Within MACE-MPA-0 (machine-learned potential), rhombohedral Y3In2N5 (R-3m) is found to have a formation energy of -0.93 eV per atom. tetragonal Sc4GaN5 (I4/mmm) was studied in PET-OMAD-S (machine-learned potential), where its formation energy equals -1.68 eV per atom. Within DFT-PBE, hexagonal Zn4InAlO7 (P6_3/mmc) is found to have a formation energy of -1.74 eV per atom. Within PBE+D3(BJ), hexagonal VW2MoS8 (P-6m2) is found to have a formation energy of -0.97 eV per atom.